Calculated properties

an added hydrogen atom in amorphous Ti42C17N41 (in one cell, at the highest saddle of the easiest endless path, with nearby atoms C 1.43, C 1.52, Ti 1.87, Ti 1.95 Å away, without zero-point energy) was studied in PBEsol on rescaled r2SCAN geometries (remark: not checked against measurements; for H in metallic glasses such barriers are mostly above the measured ones; a learned potential made the glass), where its energy barrier to permeation per permeating atom measured from gas-phase H2 equals 0.89 eV and its diffusivity activation energy (E_a) equals 1.46 eV.